Simulation summary

According to LAK on r²SCAN geometries, a Ga atom (bonded to 4 O at 1.82 to 1.89 Å) in non-crystalline In–Ga–Zn oxide with [In]:[Ga]:[Zn] = 3:2:1 (quenched sample no. 1, free of defects) (remark: such values missed their lab check; a learned potential made the glass) has a NQCC C_Q for Ga-71 of -11.6 MHz.
At the harmonic transition-state theory on optB88-vdW//rev-vdW-DF2 level, the reaction Hf(N(CH3)2)* → Hf* + N(CH3)2* on Si-terminated HfSi(210) (axes b < c < a) (remark: the same calculation in rev-vdW-DF2 missed its lab check on barriers) shows a 200 °C forward rate constant, log10(k/s⁻¹) of -2.1, a 300 °C forward rate constant, log10(k/s⁻¹) of 0.6, a 400 °C forward rate constant, log10(k/s⁻¹) of 2.5 and a log10 of the reverse reaction rate per site in s⁻¹ at unit coverages and 300 °C of 8.3.
At the LAK + Boltzmann transport with a constant relaxation time level, Sc3SnB (space group Pm-3m) (r2SCAN structure) (remark: the same calculation in r2SCAN missed its lab check on Hall coefficients for a constant mean free path; the mean Hall coefficient's sign depends on the scattering that is assumed) shows an ordinary low-field Hall coefficient RH at 295 K (negative for electrons) of -26.8 ×10⁻¹⁰ m³/C.
According to HSE06 ΔSCF, a Hf atom (bonded to 7 O at 2.09 to 2.21 Å and 1 H at 2.46 Å; bonded to the added H; 4.0 Å into the orthorhombic Hf0.5Zr0.5O2 from the interface) at interstitial H (charge -1; 3.4 Å into the orthorhombic Hf0.5Zr0.5O2 from the interface) in a stack of o-phase Hf0.5Zr0.5O2(100) on an amorphous SiO2 layer (remark: atoms' shifts narrowly missed their lab check; one small model of the interface; the alloy is an ordered stand-in; the frozen core made Hf's shifts 21% too large in test molecules) has a change in the same atom's Hf 4f binding energy on introducing the defect of -0.24 eV.
At the r²SCAN+rVV10//rev-vdW-DF2 level, an adlayer of cymene on Ru(10-15) (1.69 nm² cell, cymene: p-cymene) (remark: not checked against measurements) shows an average E_ads at 0.6 adsorbates/nm², negative for exothermic adsorption of -3.37 eV, an average E_ads at 1.2 adsorbates/nm², negative for exothermic adsorption of -3.06 eV, an average E_ads at 1.8 adsorbates/nm², negative for exothermic adsorption of -2.91 eV and an average E_ads at 2.4 adsorbates/nm², negative for exothermic adsorption of -2.35 eV.
At the vdW-DF2 level, EtOH adsorbed on bare TiN(100) (adsorbed as the whole molecule, 0.86 per square nanometre) (remark: the same calculation in r2SCAN+rVV10 missed its lab check) shows an adsorption energy, defined as E(adsorbate/surface) − E(surface) − E(free adsorbate) of -0.73 eV.
At the r²SCAN level, an O atom (bonded to 1 In, 1 Ga and 1 Zn; 3.62 Å from the defect) at interstitial H (charge -1; as a hydroxyl; nearest metals Ga at 2.4 Å, Zn at 2.7 Å, Ga at 2.9 Å, In at 3.1 Å and In at 3.2 Å) in non-crystalline In–Ga–Zn oxide with [In]:[Ga]:[Zn] = 1:3:2 (remark: not checked against measurements; a learned potential made the glass; metals trap two of the electrons, and in HSE06 such forms are almost never as stable as charge +1; includes a lasting rearrangement of the glass; without the cell's charged background, about 0.2 eV higher per unit of positive charge; with the core hole its sign may differ) shows an O 1s binding energy shift in the initial-state approximation, relative to the O mean in the pristine film of 0.26 eV and a defect-induced initial-state shift in the O 1s binding energy of the same atom of 0.01 eV.
At the ωB97M-V//ωB97X-D3(BJ) level, the gas-phase dissociative electron attachment e⁻ + SiF4(NMe3) → SiF3(NMe3) + F⁻ (remark: not checked against measurements) shows a thermochemical onset at 0 K of 3.48 eV.
According to r²SCAN + transition-state theory, a pair of hydrogen atoms in a single oxygen vacancy in a-InGaZnO4 at a low density of 4.75 g/cm³ (average over sites) (remark: a learned potential made the glass; not checked against measurements) has an order of magnitude (log10) of the per-second rate of the lowest-barrier H hop among the metals at 100 °C, charge state 0 of 4.5, an order of magnitude (log10) of the per-second rate of the lowest-barrier H hop among the metals at 250 °C, charge state 0 of 6.9 and an order of magnitude (log10) of the per-second rate of the lowest-barrier H hop among the metals at 400 °C, charge state 0 of 8.3.
At the r²SCAN+rVV10 level, an isolated slab with 6 metal-atom layers built from bulk P21/c Hf0.5Zr0.5O2 in the (010) orientation (alternating Hf/Zr layers, coverage of 1 NH3 per 27 Å² surface cell on each side) (remark: not checked against measurements) shows a surface energy σ (mean of both faces, relative to the crystal and free NH3 at 0 K) of 1.2 J/m^2, a relative energy (references: bulk monoclinic P21/c and free NH3, 0 K) of 319.3 meV per cation and an energy of adsorption on the initially bare film, per NH3 (negative when energetically favoured) of -0.882 eV.
According to r²SCAN, an O atom (bonded to 4 In; to 3 In without the defect; 2.66 Å from the defect) at an O vacancy holding two H (charge +2; as one H on metal and a hydroxyl; the missing O was bonded to 3 In; nearest metals In at 1.8 Å, In at 2.2 Å, In at 2.3 Å, In at 3.7 Å and In at 3.7 Å) in a-In-Ga-O (cation ratio In:Ga = 3:1) (remark: such values missed their lab check; a learned potential made the glass) has a ¹⁷O quadrupolar coupling constant C_Q of 1.21 MHz and an electric field gradient asymmetry parameter of 0.81.
At the r²SCAN ΔSCF on r²SCAN+rVV10 geometries level, an O atom (in a molecule with no bond to the surface; bonded to H and C; accepting 2 H bonds from O, donating an H bond to O) of intact adsorbed EtOH on low-cristobalite SiO2 (101) facet terminated by single silanols at 4.9/nm² (surface coverage 0.61 nm⁻²) (remark: its lab check passed, but had no case like this) shows a binding energy Eb of the oxygen 1s level with respect to the vacuum level of the surface without adsorbates (calibrated to one measured line) of 538.91 eV, a ΔBE(O 1s) vs. the substrate peak of 0.94 eV, an initial-state term of ΔEB(O 1s) relative to the substrate line of 0.66 eV and a final-state contribution to the O 1s core-level shift relative to the substrate peak of 0.28 eV.